Computed values

r²SCAN predicts that the C-H pair (C_Si–Hᵢ) in 4H-SiC (P6₃mc) (quasi-cubic Si site, spin moment 1 μB in charge state 0 and 0 μB in charge state -1) (remark: such values missed their lab check) has a free-to-bound emission linewidth at 0 K (hole capture in charge state -1) of 0.37 eV.

r2SCAN-D4/SMD//B3LYP-D4 predicts that Ge-H bond cleavage in GeH(SiH₃)(OH)-H (SiGe cluster model) by aqueous OH⁻ (3 additional explicit water molecules, 1 M etchant, associative mechanism) (remark: this method missed its lab check; rough, as its top isn't a saddle; ωB97M-V's barriers for Ge and SiGe are far above those from measured etch rates) has a Δ‡G at 25 °C (greatest increase from the reactants or any preceding local minimum) of 93.9 kJ/mol and a log₁₀(k_TST/s⁻¹) per bond (25 °C, [etchant] = 1 M) of -3.7.

BEEF-vdW on rescaled rev-vdW-DF2 geometries predicts that Ir(100) with one Ir atom 3.8 Å below the surface replaced by Pt (remark: the same calculation in rev-vdW-DF2 missed its lab check on pure metals; the real surface reconstructs, unlike this one) has a substitution energy of Pt for Ir relative to bulk Pt and bulk Ir of 0.20 eV.

LAK on r2SCAN geometries gives a Ga atom (neighbours O at 1.81, 1.82 and 1.83 Å; nearest metal Ga at 2.71 Å; 1.75 Å from the defect) at an O vacancy (charge +1; the missing O was bonded to 1 In and 2 Ga; nearest metals Ga at 1.7 Å, Ga at 1.7 Å, In at 2.6 Å, In at 3.6 Å and In at 3.9 Å) in amorphous indium gallium oxide with an atomic In:Ga ratio of 1:1 (remark: a learned potential made the glass; this form is never the stable one in HSE06) a s-orbital spin population in the atom's PAW sphere of 0.032 electrons, a p contribution to the atom's net spin in its projector augmented-wave (PAW) sphere of 0.070 electrons and a d-orbital spin population in the atom's PAW sphere of 0.017 electrons.

transition-state theory on rev-vdW-DF2//r2SCAN+rVV10 (no better than guessing on published processes) gives the initial uptake of MoCl5 after the inhibitor pyridine (100 Pa; a full layer wherever it stays) on bare Cu(111) versus amorphous SiO2 with 4.1 OH per nm² (precursor at 10 Pa) (remark: this method missed its lab check on sticking probabilities; first steps on ideal surfaces, not a film's selectivity; one patch of a glass that a learned potential made; the slab has a lower form; this approach missed its lab check on selectivity) a log10 of the Cu(111)/SiO₂ uptake rate ratio at 250 °C of 2.0, a log10 of the Cu(111)/SiO₂ uptake rate ratio at 400 °C of 2.5 and a log10 of the Cu(111)/SiO₂ uptake rate ratio at 550 °C of 1.9.

scalar-relativistic Hartree-Fock gives a free pair of neutral krypton and antimony atoms (spin treatment: unrestricted, state: lowest found) (remark: unlike r2SCAN's) a difference between the numbers of majority- and minority-spin electrons at 0.5 Å of 3.

r2SCAN-D4//ωB97X-D3(BJ) gives gaseous Rh(acac)(C2H4) (name: (acetylacetonato)(ethylene)rhodium) (remark: not checked against measurements) an ionization energy without geometry relaxation of 6.99 eV, an adiabatic ionization energy of 6.90 eV, an electron affinity at the fixed neutral geometry of 0.66 eV, an adiabatic EA of 1.00 eV and a vertical photodetachment energy of the anion of 1.79 eV.

rev-vdW-DF2 predicts that Ta(CO)* → Ta* + CO* on the Si-terminated (10-12) surface of TaSi₂ (remark: this method missed its lab check; the surface itself rearranges) has a reaction barrier measured from the adsorbed reactant of 1.26 eV.

ωB97M-V//ωB97X-D3(BJ) gives gaseous LaFCl (name: chlorofluorolanthanum) (remark: not checked against measurements) an adiabatic EA of 1.11 eV.

B3LYP-D4/C-PCM predicts that Si–N scission by OH⁻(aq) at Si(OH)₂-NH in cyclo-Si(OH)₂NH(SiH₂NH)₂ (Si3N4 cluster model) (3 additional explicit water molecules, 1 M etchant, associative mechanism) (remark: this method missed its lab check; ωB97M-V's Si-N barriers are far below those from measured etch rates) has a Gibbs energy change at 25 °C on going from the structure at the foot of the ωB97M-V barrier to the one at its top of 71.7 kJ/mol.

optB88-vdW//rev-vdW-DF2 predicts that the reaction AlH(dmap)* → Al(dmap)* + H* on Cu(111) (dmap: 1-dimethylamino-2-propoxide) (remark: the same calculation in rev-vdW-DF2 missed its lab check) has a reaction barrier measured from the adsorbed reactant of 0.10 eV.

HSE gives O interstitial in amorphous In-Ga-Zn-O (In:Ga:Zn = 3:2:1) (site with a peroxide configuration at q = 0, one O bonded to two In (2.10, 2.12 Å), the other to Zn (2.18 Å) and In (2.21 Å), E_F at the CBM, referenced to ½O₂) (remark: a learned potential made the glass; not checked against measurements, and a related check on crystals missed; a single hole may be bound too weakly; one site in one model; a lower form of another sort isn't counted) a formation energy of the defect in the -1 charge state of 0.44 eV.

r2SCAN with semicore states predicts that an O atom (bonded to 4 In at 2.14 to 2.27 Å) in amorphous In-Ga-Zn oxide (In:Ga:Zn = 5:1:3) (defect-free, quenched sample 3) (remark: such values missed their lab check; a learned potential made the glass) has a ¹⁷O quadrupole coupling C_Q (eQV_zz/h) of 0.52 MHz.

r2SCAN on r2SCAN+rVV10 geometries predicts that the reaction Si-O + NH3 → Si-NH2 + H-O of one molecule with one Si-O bond in low-k organosilicate glass (SiCOH) with a 1:3 CH3:Si ratio (Si₃₀C₁₀O₅₅H₃₀ supercell) (one site chosen for a low-lying TS, d(Si–O) = 1.62 Å, ∠Si–O–Si = 122°, 4 O on the attacked Si, 2 Si on the leaving O) (remark: barely checked against measurements; the glass is a bond-switching model; probably about 0.2 eV too low, to judge by coupled cluster on molecules) has a transition-state energy relative to the gas-phase molecule and pristine glass of 0.95 eV.

RPBE//rev-vdW-DF2 gives CH2CCH2 adsorbed on Ru(10-11) (remark: the same calculation in rev-vdW-DF2 missed its lab check) an adsorption energy E_ads (negative = bound) of -1.69 eV and a reaction energy of formation from gaseous CH₄ and gaseous H₂ of 3.15 eV.

a collision-limit estimate on ωB97M(2)//PBE0-D3(BJ) with Lindemann falloff gives the gas-phase reaction TaBr5 → TaBr4 + Br (remark: not checked against measurements) an upper bound on the rate constant as log10(k/s⁻¹), 300 °C, 100 Pa N₂ of -8.0.

DD-PBE0 on HSE06 geometries predicts that Ga on Hf's site in HfZrO4 (Pc) (polar orthorhombic phase, Hf and Zr in alternate (001) planes, charge -2, spin 1/2, about C1 symmetry, nucleus: O with 2 Zr at 2.11 to 2.17 Å, 1 Hf at 2.18 Å and 1 Ga at 2.28 Å, 2.28 Å from the atom with the most spin) (remark: this charge is never the stable one) has an a_iso(¹⁷O) of -82.9 MHz, a ¹⁷O anisotropic HFCC A_aniso (A∥ = A_iso + 2A_aniso) of -5.75 MHz, a nuclear quadrupole coupling constant of ¹⁷O of 0.74 MHz and a N↑ − N↓ in the atom's Voronoi cell of 0.058 electrons.

RPBE-D3//r2SCAN+rVV10 gives GaMe3 adsorbed on bare Si(100), with buckled dimers (p(2×2)) (adsorbed without dissociation, 0.85/nm²) (remark: the same calculation in r2SCAN+rVV10 missed its lab check; at best metastable, as a reacted form is lower in r2SCAN+rVV10) an adsorption energy (negative if bound) of -0.37 eV.

harmonic transition-state theory on RPBE//rev-vdW-DF2 gives the reaction SiI2N(CH3)2* → N(CH3)2* + SiI2* on Si-terminated C49-TiSi2(021) (axes a < c < b) (remark: the saddle has no imaginary mode on a rigid slab; further bonds break past the saddle) a log10 k_f(200 °C) in s⁻¹ of 9.9, a log10 k_f(300 °C) in s⁻¹ of 10.5 and a log10 k_f(400 °C) in s⁻¹ of 10.9.

GGA-PBEsol predicts that the band of the bend of NH bonded to two Si (the 3rd highest in wavenumber of 3 such; one mode per cell) on amorphous Si₃N₄ at surface coverages of 4.3 nm⁻² for NH₂ and 4.3 nm⁻² for NH (1.2 nm² surface cell) (remark: not checked against measurements; one small patch, and a learned potential made the glass) has a surface-normal component of the infrared intensity per cell of 1.1 km/mol.

HSE gives a Si dangling bond (backed by two Ge and one O) with added O near the interface of HfO2/SiO2 on Si0.75Ge0.25(001) strained to Si (0.4-Å depth in Si₀.₇₅Ge₀.₂₅ relative to interface 4, where the lower (001) face of Si₀.₇₅Ge₀.₂₅ meets SiO₂) (remark: one site in one model; the site was built around H, so may be tight; a lower structure may be missing; the passivant also bonds to other atoms; includes a wider rearrangement of the stack; not checked against measurements) an E_b(O) at constant q = -1 (vs. free O atom, E_b > 0 means bound) of 6.73 eV, a binding energy of O in the p-type limit (E_F at the Si₀.₇₅Ge₀.₂₅ VBM, free-atom reference, positive if bound) of 6.03 eV, an O binding energy E_b (free-atom reference, positive if bound, E_F at Si₀.₇₅Ge₀.₂₅ midgap) of 6.49 eV and an O removal energy referenced to the free atom at E_F = E_v + E_g of Si₀.₇₅Ge₀.₂₅ (positive if bound) of 6.73 eV.

r2SCAN+rVV10 gives perovskite SrTiO₃ with 1 Bi and 1 Na both substituting for Sr per 4 formula units (lowest-energy configuration found, zero stress, space group Pm) (remark: not checked against measurements) a mean bond distance around Ti of 1.927 Å, a d_min of Ti bonds of 1.796 Å, an ECN of Ti of 5.3, a greatest distance of any Ti atom from its ideal site of 0.23 Å and a greatest distance of any O atom from its ideal site of 0.26 Å.

CCSD(T)//ωB97X-D3(BJ) gives the dissociation of an isolated GaFI molecule into GaI and F⁻ upon capture of a free electron (remark: not checked against measurements) a thermochemical threshold at 0 K of -0.07 eV.

rev-vdW-DF2 predicts that the AlH adsorbate on Pt(111) (remark: this method missed its lab check) has a formation energy with respect to solid Al and gas-phase H₂ of -2.06 eV.

r2SCAN ΔSCF predicts that amorphous gallium zinc oxide with an atomic Ga:Zn ratio of 1:5 (undefected host, quenched structure no. 1) (remark: such values missed their lab check; a learned potential made the glass) has a shift in mean XPS binding energy difference (O 1s − Ga 2p), referenced to crystalline β-phase Ga₂O₃ of -0.06 eV and a Δ[E_B(O 1s) − E_B(Zn 2p)] (mean binding energies, relative to crystalline ZnO) of -0.13 eV.

r²SCAN predicts that tetragonal (P42/nmc) Hf0.5Zr0.5O2 with Ce on 12.5% of the cation sites (stress-free, one quasi-random Hf14Zr14Ce4O64 cell) (remark: not checked against measurements; the tetragonal cell is distorted, and is tetragonal only on average) has an orientationally averaged ε_∞ of 5.18.

HSE predicts that ZrO₂:Gd,Ta (12.5 and 12.5 cat%, respectively) in the monoclinic P21/c phase (zero pressure, one Zr₂₄Gd₄Ta₄O₆₄ SQS) (remark: not checked against measurements) has a short lattice constant of the pseudocubic cell of 5.172 Å, an intermediate edge length of the pseudocubic cell of 5.225 Å and a longest pseudocubic axis of 5.350 Å.

ωB97M-V//ωB97X-D3(BJ) gives the gas-phase ligand exchange SnCl4 + SiH2I2 → SnCl3I + SiH2ClI (remark: not checked against measurements) a ΔH‡ (298 K, singlet path, vs. separated reactants) of 100.8 kJ/mol.

HSE06-D3//r2SCAN+rVV10 predicts that SiH2(NEt2)2 adsorbed on bare α-Al2O3(0001) (coverage 0.73 per nm², intact) (remark: not checked against measurements; partly dissociated, with a bond stretched by over 18%) has an adsorption energy (negative if bound) of -3.61 eV.

r²SCAN gives TiN (Fm-3m) (uniaxial tension along [111] superimposed on a constant hydrostatic tensile stress of 2 GPa, other stress components relaxed, stress and strain relative to the hydrostatic state) (remark: past the first instability in r2SCAN) a deformation enthalpy at 15% elongation of 270.1 meV/atom, a deformation enthalpy at 17.5% elongation of 360.4 meV/atom, a deformation enthalpy at 20% elongation of 461.1 meV/atom, a deformation enthalpy at 22.5% elongation of 571.4 meV/atom, a deformation enthalpy at 25% elongation of 690.1 meV/atom and a deformation enthalpy at 27.5% elongation of 816.3 meV/atom.

LAK on r2SCAN geometries gives an O atom (bonded to 2 In and 1 Ga at 1.86 to 2.09 Å) in underdense amorphous InGaZnO₄ of density 4.75 g/cm³ (undefected host, quenched structure no. 2) (remark: such values missed their lab check; a learned potential made the glass) a ¹⁷O quadrupole coupling C_Q (eQV_zz/h) of 3.94 MHz.

RPBE//rev-vdW-DF2 predicts that PF₃ adsorbed on Al/Rh-terminated RhAl(110) (supercell area of 1.01 nm²) (remark: not checked against measurements) has an average adsorption energy per adsorbate at a coverage of 1.0 nm⁻² (negative if bound) of -1.19 eV, an average adsorption energy per adsorbate at a coverage of 2.0 nm⁻² (negative if bound) of -1.16 eV, an average adsorption energy per adsorbate at a coverage of 3.0 nm⁻² (negative if bound) of -1.17 eV, an average adsorption energy per adsorbate at a coverage of 4.0 nm⁻² (negative if bound) of -1.16 eV, an average adsorption energy per adsorbate at a coverage of 4.9 nm⁻² (negative if bound) of -0.75 eV and an average adsorption energy per adsorbate at a coverage of 5.9 nm⁻² (negative if bound) of -0.30 eV.